First-principles data

Y₆Rh₂Te₃S in C2/m, no. 12
functional: r²SCAN+rVV10
calculated E_g (with SOC): 0.00 eV

C₄H₁₂O₁₀Sr in P1̄, no. 2
functional: r²SCAN+rVV10
energy separation between the two highest valence bands: 0.02 eV